PBEsol on HSE06 geometries run on diamond cubic Si (Fd-3m), N on Si's site next to Pt on Si's site, charge 0, spin 1/2, about C1 symmetry, nucleus: Pt with 3 Si at 2.33 to 2.37 Å and 1 N at 2.48 Å, part of the defect and with the most spin (remark: transition-metal guests' couplings missed their lab check; this charge is never the stable one; much of the isotropic part may be the PAW potential's error; the orbital term is left out, and may be large) finished: isotropic ¹⁹⁵Pt hyperfine coupling a = -73 MHz